Simulation summary

When Sc4Se3Te3 (P2/m) is calculated with LDA (remark: doubtful: the gap is so narrow that the bands may be inverted), the reciprocal of the direction-averaged inverse hole effective mass is 0.244 m₀.
When MgSn2ZnO4 (I4mm) is calculated with PBE+D3, the reciprocal of the direction-averaged inverse hole effective mass is 1.462 m₀.
When ZrSnS4 (P-3m1) is calculated with GGA-PBE, the reciprocal of the direction-averaged inverse hole effective mass is 0.742 m₀.
When h-boron nitride (P6_3/mmc) ([11-20]–[1-100] shear strain: +0.75%) is calculated with non-SCC DFTB+LJ (tight binding) (remark: doubtful), the reciprocal of the direction-averaged inverse hole effective mass is 0.951 m₀.